crystal, space group, system, method, remark, result
Li6NBr3, Ibca, "promethium dopant on a lithium site, 16f site at (0.18, 0.14, 0.69)", r2SCAN with HSE06 band edges, 4f levels left out, transition level ε(2+/1+) measured from the VBM 2.25 eV; transition level ε(2+/1+) measured down from the CBM 1.23 eV; transition level ε(1+/0) measured from the VBM 3.07 eV; transition level ε(1+/0) measured down from the CBM 0.42 eV; transition level ε(0/1−) measured from the VBM 3.47 eV; transition level ε(0/1−) measured down from the CBM 0.02 eV
zinc-blende boron nitride, -, "migration of the tungsten interstitial, q = +2", r²SCAN, this method missed its lab check, barrier to long-range migration in 3D 2.13 eV
CdPd3O4, Pm-3n, "(110) surface, ending in half a plane of CdO2 over Pd", r²SCAN, -, outward shift δz of outer Cd atoms with respect to mid-slab -0.22 Å; outward shift δz of outer O atoms with respect to mid-slab -0.12 Å
Ca3Ag2In4, C2/m, "(20-1) surface, ending in Ca over Ag", r²SCAN, -, work function Φ 2.48 eV
HZO (HfZrO4), Pc, "tantalum–hydrogen defect pair (Ta_Hf–H_i), modeled as an ordered alloy", HSE06, -, E_b (energy cost of separating the pair) for Ta_Hf[1+] + H_i[1+] -> (Ta_Hf–H_i)[2+] -0.12 eV; E_b (energy cost of separating the pair) for Ta_Hf[1+] + H_i[1−] -> (Ta_Hf–H_i)[0] 0.36 eV; E_b (energy cost of separating the pair) for Ta_Hf[0] + H_i[1−] -> (Ta_Hf–H_i)[1−] 0.25 eV; E_b (energy cost of separating the pair) for Ta_Hf[1−] + H_i[1−] -> (Ta_Hf–H_i)[2−] 0.41 eV
NbGaSr2O6, I4/m, lithium dopant on a strontium site, r2SCAN with HSE06 band edges, further charges may be stable, "E_ZPL (electron capture, initial charge 0) 4.28 eV; Franck-Condon shift d_FC for capture of an electron by a center of charge 0 1.19 eV; avg. phonon energy (e⁻ capture at q = 0) 54 meV; S (Huang–Rhys, lower bound) for e⁻ capture at q = 0 21.8; classical ΔE_b for nonradiative electron capture at charge 0 2.01 eV; E_em (radiative e⁻ capture, initial charge 0) 3.09 eV"
AuLa3SiS7(10-10) surface, P63, "S termination above S and La, from the bulk band edges", r²SCAN, -, E_vac − E_CBM 3.65 eV
Zn2La2O5, Pnma, "antisite lanthanum on the zinc sublattice, Wyckoff position 4c at (0.04, 0.25, 0.95), growth conditions giving the defect its lowest formation energy", r2SCAN with HSE06 band edges, -, "formation energy (charge +1, Fermi level at VBM) 0.19 eV; formation energy (charge -1, Fermi level at VBM) 6.38 eV"
iron orthoniobate (FeNbO4), C2/m, "(010) surface plane, FeNbO4 termination above FeNbO4, from the bulk band edges", r2SCAN+U, -, ionisation energy 7.06 eV
LaCuTeS, P21/c, Zr on La's site, HSE06, further charges may be stable, transition level ε(1+/0) measured from the VBM 0.84 eV; transition level ε(1+/0) measured down from the CBM 0.22 eV
RuLiF6(0001) surface, R-3, a half-occupied layer of Li termination above 3 F, r²SCAN, -, E_surf 0.26 J/m2
GaZnAgSe3(010) surface, Cm, "GaZnAgSe3 termination above GaZnAgSe3, from the bulk band edges", HSE06, -, ionisation energy 5.65 eV
GaMg2SbN4(010) surface, Pmn21, "Mg2N2 termination above GaSbN2, from the bulk band edges", HSE06, -, ionisation energy 5.53 eV
Sn(S0.872O0.128)2, P-3m1, random substitutional alloy, HSE06, -, calculated bandgap 2.55 eV
β-gallium(III) oxide, C2/m, sulfur–lithium defect pair (S_O–Li_i), r²SCAN, -, metastable transition level ε(4+/3+) measured from the VBM -0.44 eV; metastable transition level ε(3+/2+) measured from the VBM 0.68 eV; metastable transition level ε(2+/1+) measured from the VBM 0.10 eV
WNiLa3O6S3(10-10) surface, P63/m, "2 O termination above La and, on the other side, S termination above S and La", r²SCAN, -, average surface energy 1.10 J/m2; average isotropic surface stress (positive = tensile) 0.3 N/m